Simulation summary

GaNaSi (space group P6_3/mmc, No. 194) | TASK | calculated smallest direct gap: 1.005 eV
Ga3AsSb2 (space group P3m1, No. 156), same cell size and shape as Al3AsSb2 | HSE06 | calculated band gap: 0.00 eV
AlScN2 (space group P3m1, No. 156), biaxially strained by -2.4% in the (0001) plane | TASK | calculated band gap: 3.92 eV
In5As2Sb3 (space group R3m), +0.75% biaxial strain in the (11-20) plane | PET-OMAD-S (machine-learned potential) | lowest optical phonon at the zone centre (negative if imaginary): 26.70 cm⁻¹
V2MoRu (space group Fm-3m) | PBEsol | calculated band gap: 0.00 eV
Al2Mo (space group P2/m, No. 10) | r²SCAN | density of states within about 0.2 eV of the Fermi level: 0.645 states/eV per atom | Drude plasma energy (mean over directions): 4.620 eV | resistivity times mean free path, ρλ (mean over directions): 11.16 10⁻¹⁶ Ω m²
CdSr4S5 (space group I4/mmm, No. 139) | r2SCANh | calculated band gap: 2.60 eV
SrSnHgO2I2 (space group Cm) | r²SCAN (remark: without LO-TO splitting) | highest zone-center phonon frequency: 502 cm⁻¹
In4BPAs4 (space group Imm2) | PBEsol | calculated band gap: 0.00 eV
Ga2Tl2STe3 (space group P3m1, No. 156) | LDA | volume: 30.0 Å³ per atom
NbTaC (space group Cm, No. 8) | HSE06 | volume: 13.8 Å³ per atom
Ag5ScSr (space group I-4m2, No. 119) | PET-OMat-S (machine-learned potential) (remark: without LO-TO splitting) | highest zone-center phonon frequency: 223 cm⁻¹